Calculated properties

When monoclinic MgIn2Te2Se2 [C2] is calculated with r2SCAN+rVV10, the shortest Mg–Se bond length is 2.59 Å, the shortest In–Se bond length is 2.62 Å and the shortest In–Te bond length is 2.78 Å.

When tetragonal Rh4Ir4Pt [I4/mmm] is calculated with r2SCAN, the nearest-neighbour spacing d(Ir–Ir) is 2.67 Å, the shortest Rh–Ir bond length is 2.69 Å and the shortest Rh–Pt bond length is 2.71 Å.

When orthorhombic Ca3Pd4Bi8 [Pbam] is calculated with r2SCAN+rVV10, the shortest Pd–Bi bond length is 2.80 Å and the shortest Ca–Pd bond length is 3.10 Å.

When rhombohedral TlNpBr6 [R-3] is calculated with r2SCAN+rVV10, the shortest Np–Br bond length is 2.68 Å and the shortest Tl–Br bond length is 3.26 Å.

We ran r2SCAN on tetragonal ScCo4Sn2Ge4 [I-42m] and found that its shortest Co–Ge bond length is 2.27 Å, its shortest Co–Sn bond length is 2.51 Å and its shortest Sc–Ge bond length is 2.92 Å.

When Mg3TaRh4 [Pmmm] is calculated with r2SCAN, the shortest Ta–Rh bond length is 2.58 Å and the shortest Mg–Rh bond length is 2.63 Å.

When triclinic C26H34I2N6Ni [P-1] is calculated with r2SCAN+rVV10, the shortest H–C bond length is 1.08 Å, the nearest-neighbour spacing d(N–N) is 1.31 Å, the shortest N–C bond length is 1.36 Å, the nearest-neighbour spacing d(C–C) is 1.39 Å, the shortest Ni–C bond length is 1.89 Å and the shortest Ni–I bond length is 2.50 Å.

When orthorhombic Mg2Pt3In [Cmmm] is calculated with r2SCAN, the shortest Mg–Pt bond length is 2.75 Å and the shortest Pt–In bond length is 2.79 Å.